Computed values

According to DD-r2SCAN, a hafnium–oxygen divacancy in baddeleyite-type hafnium oxide (O site type: 3 × Hf at mean 2.08 Å, spin polarization 0 μB at q = 0 and 1 μB at q = -1, metastable minimum used for q = 0) (remark: a lower electronic state was found; one charge is never the lowest (negative U); the carrier changes its orbital on the way; one vibration describes it poorly; such barriers missed their lab check, and real ones can be far lower) has an electron capture barrier from Marcus theory (initial charge state 0) of 0.06 eV.
According to HSE06, the complex formed by Ge at a substitutional site and the Si self-interstitial in silicon (Si) (spin-polarized, total moment 1 μB at charge state +1 and 0 μB at charge state 0, not the lowest-energy structure but a metastable one at charge state 0) (remark: one charge is never the lowest (negative U); it has rearranged away from the named sites; the carrier changes its orbital on the way; one vibration describes it poorly; such barriers missed their lab check, and real ones can be far lower) has an electron capture barrier from Marcus theory (initial charge state +1) of 0.01 eV and a Marcus barrier height for hole trapping at the defect with charge 0 of 0.20 eV.
According to DD-r2SCAN, the complex formed by As incorporated on the N sublattice and a N-site vacancy in gallium nitride (GaN) (spin-polarized, total moment 0 μB at charge state +1 and 1 μB at charge state 0, not the lowest-energy structure but a metastable one at charge state +1) (remark: such barriers missed their lab check, and real ones can be far lower) has an electron capture barrier from Marcus theory (initial charge state +1) of 0.00 eV, a classical hole capture barrier at charge 0 from the configuration coordinate diagram of 1.78 eV and a Marcus barrier height for hole trapping at the defect with charge 0 of 1.33 eV.
According to HISS, P on Al's site in wurtzite AlN in P63mc (net spin 0 μB at charge 0 and 1 μB at charge -1) (remark: one charge is never the lowest (negative U); other motions may carry the capture; the carrier changes its orbital on the way; such barriers missed their lab check, and real ones can be far lower) has a Marcus barrier height for hole trapping at the defect with charge -1 of 1.55 eV.
According to DD-r2SCAN, Re incorporated on the In sublattice in bixbyite indium oxide (In site type: 6 × O at mean 2.18 Å, spin polarization 2 μB at q = +2 and 3 μB at q = +1, metastable minimum used for q = +2) (remark: such barriers missed their lab check, and real ones can be far lower) has an electron capture barrier from Marcus theory (initial charge state +2) of 0.05 eV.
At the DD-r2SCAN level, Pt on Zr's site in monoclinic ZrO2 in P21/c (net spin 1 μB at charge -1 and 0 μB at charge -2, in a metastable form at charge -1) (remark: one charge is never the lowest (negative U); the host also self-traps holes; such barriers missed their lab check, and real ones can be far lower) shows a Marcus barrier height for hole trapping at the defect with charge -2 of 0.61 eV.
At the HISS level, S on O's site next to interstitial H in α-quartz SiO2 in P3221 (net spin 1 μB at charge 0 and 0 μB at charge -1, in a metastable form at charge 0) (remark: one charge is never the lowest (negative U); one vibration describes it poorly; such barriers missed their lab check, and real ones can be far lower) shows an electron capture barrier from Marcus theory (initial charge state 0) of 1.30 eV and a Marcus barrier height for hole trapping at the defect with charge -1 of 2.14 eV.
According to DD-r2SCAN, Hg on Ti's site in rutile TiO2 in P42/mnm (net spin 0 μB at charge +2 and 1 μB at charge +1) (remark: one charge is never the lowest (negative U); depends on the cell's size; the host also self-traps holes; such barriers missed their lab check, and real ones can be far lower) has a Marcus barrier height for hole trapping at the defect with charge +1 of 0.00 eV.
At the r2SCAN level, the complex formed by S incorporated on the O sublattice and an O-site vacancy in beta-gallium oxide in C2/m (O sites with 3 Ga ligands, mean bond length 1.91 Å, and 3 Ga ligands, mean bond length 1.91 Å, net spin moment 1 μB when the charge is +1 and 0 μB when it is 0, metastable geometry at charge 0) (remark: one charge is never the lowest (negative U); the host also self-traps holes; such barriers missed their lab check, and real ones can be far lower) shows a Marcus barrier height for hole trapping at the defect with charge 0 of 0.13 eV.
According to HISS, Ni on La's site in hexagonal La2O3 in P-3m1 (net spin 2 μB at charge -1 and 1 μB at charge -2, in a metastable form at charge -2) (remark: it has rearranged away from the named sites; one vibration describes it poorly; the host also self-traps holes; such barriers missed their lab check, and real ones can be far lower) has a Marcus barrier height for hole trapping at the defect with charge -2 of 1.04 eV.
According to HISS, Ca incorporated on the Sn sublattice in rutile tin dioxide (spin-polarized, total moment 2 μB at charge state +2 and 3 μB at charge state +1, not the lowest-energy structure but a metastable one at charge state +2) (remark: may be a broken-symmetry spin state; the spin is unsure; the carrier's state changes on the way, so the curve is extrapolated; such barriers missed their lab check, and real ones can be far lower) has an electron capture barrier from Marcus theory (initial charge state +2) of 0.79 eV.
According to DD-r2SCAN, the complex formed by Al incorporated on the Si sublattice and a Si-on-N antisite in β-silicon nitride (N site type: 3 × Si at mean 1.73 Å, spin polarization 0 μB at q = 0 and 1 μB at q = -1, metastable minimum used for q = -1) (remark: one charge is never the lowest (negative U); the pair isn't bound at some charges; other motions may carry the capture; such barriers missed their lab check, and real ones can be far lower) has a Marcus barrier height for hole trapping at the defect with charge -1 of 2.10 eV.
According to DD-r2SCAN, the complex formed by C incorporated on the Si sublattice and a Ge-site vacancy in zinc blende Si0.5Ge0.5 (ordered compound, not a random alloy, M_tot(q = 0) = 0 μB, M_tot(q = -1) = 1 μB) (remark: the same atoms are lower as another defect; the spin is unsure; may be a broken-symmetry spin state; the carrier changes its orbital on the way; such barriers missed their lab check, and real ones can be far lower) has a Marcus barrier height for hole trapping at the defect with charge -1 of 0.04 eV.
At the HISS level, B on C's site next to Mg on Si's site in 4H-SiC in P63mc (on the quasi-cubic site of C and the quasi-cubic site of Si, net spin 2 μB at charge +1 and 1 μB at charge 0, in a metastable form at charge 0) (remark: one charge is never the lowest (negative U); such barriers missed their lab check, and real ones can be far lower) shows an electron capture barrier from Marcus theory (initial charge state +1) of 0.20 eV.
According to DD-r2SCAN, Ta incorporated on the Hf sublattice in ordered Hf0.5Zr0.5O2 in Pc (net spin moment: 0 μB for charge +1, 1 μB for charge 0) (remark: the carrier changes its orbital on the way; such barriers missed their lab check, and real ones can be far lower) has an electron capture barrier from Marcus theory (initial charge state +1) of 0.04 eV.